Calculated properties

amorphous Ga-Zn oxide (Ga:Zn = 1:5), O atom (bonded to 4 Zn; 1.92 Å from the defect) at interstitial H (charge +1; as a hydroxyl; nearest metals Zn at 2.3 Å, Zn at 2.3 Å, Zn at 2.5 Å, Zn at 2.6 Å and Zn at 2.6 Å) by HSE06 on r2SCAN geometries (remark: such values missed their lab check; a learned potential made the glass) => quadrupole coupling C_Q of ¹⁷O -2.29 MHz